PBEsol run on Bi at the Σ5 (001) twist grain boundary in fcc Cu, solute concentration at the boundary of 1 atom/0.64 nm² (remark: the same calculation in r2SCAN missed its lab check) finished: solute binding energy at the most stable site relative to a substitutional site in bulk Cu, negative if bound = -1.10 eV